Calculated properties

crystal	symmetry	system	functional	surface energy [J m⁻²]
Bi2Pd(SeO3)4(10-1) surface	P21/c, no. 14	top layer half a layer of Se2O4, then O, Bi, O, SeO, PdO2, SeO, O, Bi, O, Se2O4 and O	r²SCAN	0.43